Computed values

Compound, Case, Method, Remark, Mean energy of the second-lowest majority-spin Ta d level in the conduction band (above the valence band edge) [eV], Bottom of the second-lowest majority-spin Ta d level in the conduction band (above the valence band edge) [eV], Top of the second-lowest majority-spin Ta d level in the conduction band (above the valence band edge) [eV], Filling of the second-lowest majority-spin Ta d level in the conduction band [%], Share on Ta of the second-lowest majority-spin Ta d level in the conduction band [%]
rutile GeO2 (P42/mnm) doped with Ta on 6.25% of the Ge sites (2.2×10²¹ cm⁻³), "neutral dopants arranged periodically, fixed undoped r2SCAN cell, without spin-orbit interaction", DFT (r2SCAN), "not checked against measurements; dopant states pin the Fermi level, so the carrier count is an estimate", 4.80, 4.35, 5.15, 0.0, 64